{"formula": "BaSiF6", "sg": "P2/m", "case": "on the lattice of BaTiF6", "xc": "r2SCAN", "mean distance to the nearest neighbour [Å]": 1.998, "mean distance from the Si site to its 8 nearest neighbours [Å]": 2.029}
{"formula": "hexagonal CsMnI3 (cesium manganese iodide)", "sg": "P6_3/mmc", "case": "+3% biaxial strain in (0001), no Poisson relaxation", "xc": "r2SCAN", "mean distance to the nearest neighbour [Å]": 3.191, "shortest distance from Mn to its first shell of neighbours [Å]": 2.922, "longest distance from Mn to its first shell of neighbours [Å]": 2.922}
{"formula": "rhombohedral ordered GaP0.25As0.5Sb0.25", "sg": "R3m", "case": "+3% biaxial strain in (0001), no Poisson relaxation", "xc": "PBEsol", "mean distance to the nearest neighbour [Å]": 2.473, "shortest distance from P to its first shell of neighbours [Å]": 2.366, "longest distance from P to its first shell of neighbours [Å]": 2.502}
{"formula": "rhombohedral TiSiC2", "sg": "R3m", "case": "+1.5% biaxial strain in (0001), no Poisson relaxation", "xc": "PBEsol", "mean distance to the nearest neighbour [Å]": 1.944, "shortest distance from Si to its first shell of neighbours [Å]": 1.911, "longest distance from Si to its first shell of neighbours [Å]": 1.945}
{"formula": "Ge2MoCrTe6", "case": "two-dimensional structure, +0.5% in-plane uniaxial strain perpendicular to the shortest lattice vector", "xc": "PBE", "mean distance to the nearest neighbour [Å]": 2.623, "height between the outermost atoms [Å]": 3.474, "shortest distance from Cr to its first shell of neighbours [Å]": 2.783, "longest distance from Cr to its first shell of neighbours [Å]": 2.787, "transverse strain in the plane [%]": -0.118}
{"formula": "trigonal LaLuO3 (lanthanum lutetium oxide)", "sg": "P3m1", "case": "biaxial ε_∥ = -1.6%, (0001) plane", "xc": "PBE", "remark": "doubtful", "mean distance to the nearest neighbour [Å]": 2.277, "shortest distance from Lu to its first shell of neighbours [Å]": 2.169}
{"formula": "orthorhombic Cd2SnO4 (cadmium stannate)", "sg": "Imma", "case": "at the lattice parameters of Zn2SnO4", "xc": "r2SCAN", "mean distance to the nearest neighbour [Å]": 2.015, "mean distance from the Cd site to its first shell of neighbours [Å]": 2.112}
{"formula": "hexagonal Zn3GaPAs2", "sg": "P-6m2", "case": "at the lattice parameters of Zn3InPAs2", "xc": "r2SCAN", "mean distance to the nearest neighbour [Å]": 2.489, "mean distance from the Ga site to its 6 nearest neighbours [Å]": 2.915}
{"formula": "trigonal Cd3Mg3S5Te", "sg": "P3m1", "case": "sheared by +4.5% between the [0001] and [1-100] axes", "xc": "PBEsol", "mean distance to the nearest neighbour [Å]": 2.498, "shortest distance from Cd to its first shell of neighbours [Å]": 2.509, "longest distance from Cd to its first shell of neighbours [Å]": 2.810}
{"formula": "tetragonal ordered Sc0.25Ga0.25Al0.5N", "sg": "P-42m", "case": "sheared by +2.25% between the [001] and [100] axes", "xc": "PBEsol", "mean distance to the nearest neighbour [Å]": 1.933, "shortest distance from Sc to its first shell of neighbours [Å]": 2.046, "longest distance from Sc to its first shell of neighbours [Å]": 2.058}
{"formula": "monoclinic NiWO4 (nickel tungstate)", "sg": "P2/c", "case": "-3.6% strain along [001], no Poisson relaxation", "xc": "r2SCAN", "mean distance to the nearest neighbour [Å]": 1.864, "shortest distance from O to its first shell of neighbours [Å]": 1.804, "longest distance from O to its first shell of neighbours [Å]": 2.107}
{"formula": "tetragonal Mg6ZnSn", "sg": "P4/mmm", "case": "at the lattice parameters of Mg6HgSn", "xc": "PBE", "mean distance to the nearest neighbour [Å]": 3.108, "mean distance from the Zn site to its 12 nearest neighbours [Å]": 3.111}
{"formula": "hexagonal Zr3AlC2", "sg": "P6_3/mmc", "case": "at the lattice parameters of Ta3AlC2", "xc": "PBEsol", "mean distance to the nearest neighbour [Å]": 2.279, "mean distance from the Zr site to its first shell of neighbours [Å]": 2.198}
{"formula": "tetragonal Ti4CN3", "sg": "P4/mmm", "case": "+2% strain along [001], no Poisson relaxation", "xc": "PBE", "mean distance to the nearest neighbour [Å]": 2.134, "shortest distance from N to its first shell of neighbours [Å]": 2.134, "longest distance from N to its first shell of neighbours [Å]": 2.207}
{"formula": "tetragonal ordered W0.5Mo0.5O3", "sg": "P4mm", "case": "-1.5% biaxial strain in (001), no Poisson relaxation", "xc": "PBE", "mean distance to the nearest neighbour [Å]": 1.808, "shortest distance from O to its first shell of neighbours [Å]": 1.712, "longest distance from O to its first shell of neighbours [Å]": 1.892}
{"formula": "rhombohedral ordered In0.5Al0.5P0.5Sb0.5", "sg": "R3m", "case": "at the lattice parameters of InGaPSb", "xc": "PBE", "mean distance to the nearest neighbour [Å]": 2.598, "mean distance from the Al site to its 4 nearest neighbours [Å]": 2.588}
{"formula": "In6P5Sb", "sg": "Cm", "case": "+1% uniaxial strain along [100], other dimensions held", "xc": "PBEsol", "mean distance to the nearest neighbour [Å]": 2.574, "shortest distance from P to its first shell of neighbours [Å]": 2.545, "longest distance from P to its first shell of neighbours [Å]": 2.604}
{"formula": "orthorhombic SiO2 (silica)", "sg": "Ima2", "case": "+2% strain along [100], no Poisson relaxation", "xc": "PBEsol", "mean distance to the nearest neighbour [Å]": 1.619, "shortest distance from O to its first shell of neighbours [Å]": 1.613, "longest distance from O to its first shell of neighbours [Å]": 1.629}
{"formula": "rhombohedral ordered CsBa1.5Sr1.5", "sg": "R3m", "case": "+2% strain along [0001], no Poisson relaxation", "xc": "PBE", "mean distance to the nearest neighbour [Å]": 4.429, "shortest distance from Cs to its first shell of neighbours [Å]": 4.428, "longest distance from Cs to its first shell of neighbours [Å]": 4.562}
{"formula": "InS", "case": "sheet, on the lattice of InSe", "xc": "PBE", "mean distance to the nearest neighbour [Å]": 2.578, "height between the outermost atoms [Å]": 3.002, "mean distance from the S site to its 3 nearest neighbours [Å]": 2.583}
{"formula": "ordered Sn0.5Ge0.5Sb2Te4", "case": "two-dimensional structure, in-plane ε_xx = ε_yy = +1%", "xc": "PBEsol", "mean distance to the nearest neighbour [Å]": 2.986, "height between the outermost atoms [Å]": 10.79, "shortest distance from Ge to its first shell of neighbours [Å]": 2.987, "longest distance from Ge to its first shell of neighbours [Å]": 2.993}
{"formula": "monoclinic InGaScAlO6", "sg": "Cm", "case": "+2.4% biaxial strain in (001), no Poisson relaxation", "xc": "PBEsol", "mean distance to the nearest neighbour [Å]": 1.885, "shortest distance from O to its first shell of neighbours [Å]": 1.793, "longest distance from O to its first shell of neighbours [Å]": 2.105}
{"formula": "RbAlO2", "sg": "Fd-3m", "case": "+1.6% biaxial strain in the (111) plane, other dimensions held", "xc": "PBEsol", "mean distance to the nearest neighbour [Å]": 2.160, "shortest distance from Al to its first shell of neighbours [Å]": 1.756, "longest distance from Al to its first shell of neighbours [Å]": 1.771}
{"formula": "cubic barium ruthenate", "case": "sheared by +2.25% between the [110] and [001] axes", "xc": "PBEsol", "mean distance to the nearest neighbour [Å]": 2.151, "shortest distance from Ru to its first shell of neighbours [Å]": 1.990, "longest distance from Ru to its first shell of neighbours [Å]": 1.991}
{"formula": "tetragonal LaCuOSe (lanthanum copper oxyselenide)", "sg": "P4/nmm", "case": "-1.5% biaxial strain in (110), no Poisson relaxation", "xc": "PBEsol", "mean distance to the nearest neighbour [Å]": 2.405, "shortest distance from Se to its first shell of neighbours [Å]": 2.466, "longest distance from Se to its first shell of neighbours [Å]": 2.466}
{"formula": "Ba3Nb2SnO9", "sg": "Cmmm", "case": "on the lattice of Ba3Ti2SnO9", "xc": "PBE", "mean distance to the nearest neighbour [Å]": 2.198, "mean distance from the Nb site to its 6 nearest neighbours [Å]": 2.031}
{"formula": "tetragonal Cu2ZnO4", "sg": "I4_1/a", "case": "+1% biaxial strain in (110), no Poisson relaxation", "xc": "PBEsol", "mean distance to the nearest neighbour [Å]": 1.878, "shortest distance from Cu to its first shell of neighbours [Å]": 1.858, "longest distance from Cu to its first shell of neighbours [Å]": 1.866}
{"formula": "InGa4As5", "sg": "Imm2", "case": "+2% biaxial strain in the (001) plane, other dimensions held", "xc": "PBE", "mean distance to the nearest neighbour [Å]": 2.538, "shortest distance from In to its first shell of neighbours [Å]": 2.658, "longest distance from In to its first shell of neighbours [Å]": 2.696}
{"formula": "orthorhombic BN (boron nitride)", "sg": "Fmm2", "case": "-3% strain along [010], no Poisson relaxation", "xc": "rev-vdW-DF2", "mean distance to the nearest neighbour [Å]": 1.450, "shortest distance from N to its first shell of neighbours [Å]": 1.450, "longest distance from N to its first shell of neighbours [Å]": 1.450}
{"formula": "rhombohedral Zr7NbC4", "sg": "R3m", "case": "at the lattice parameters of Ti7NbC4", "xc": "PBE", "mean distance to the nearest neighbour [Å]": 2.145, "mean distance from the Zr site to its 3 nearest neighbours [Å]": 2.184}
{"formula": "orthorhombic CaIn2Al2", "sg": "Imm2", "case": "at the lattice parameters of BaIn2Al2", "xc": "PBEsol", "mean distance to the nearest neighbour [Å]": 2.892, "mean distance from the Ca site to its 16 nearest neighbours [Å]": 3.673}
{"formula": "trigonal ordered Sn1.5Si1.5C", "sg": "P3m1", "case": "at the lattice parameters of Ge3Si3C2", "xc": "PBEsol", "mean distance to the nearest neighbour [Å]": 2.080, "mean distance from the Sn site to its first shell of neighbours [Å]": 2.468}